breaking of the Si-Sn bond in a cluster model of SiGeSn, SiH2(OH)-SnH3, on reaction with F⁻ in the aqueous phase, 3 further explicit waters, etchant at 1 mol/L, associative path
functional: ωB97M-V/C-PCM//B3LYP-D4
remark: this method missed its lab check; no saddle was found, so a constrained structure stands in for it
first transition-state free energy referenced to the reactants at infinite separation (silicon–fluorine bond formation, 25 °C): 28.9 kJ mol⁻¹

hydrolytic Ge–N bond scission by H2O in aqueous solution (oxidised germanium nitride surface modelled as a GeF3-NHGe(OH)3 cluster), 3 further explicit waters, in pure water, associative path
functional: PBE0-D3(BJ)/SMD//B3LYP-D4
remark: this method missed its lab check; no saddle was found, so a constrained structure stands in for it
first transition-state free energy referenced to the reactants at infinite separation (germanium–oxygen bond formation, 25 °C): 12.9 kJ mol⁻¹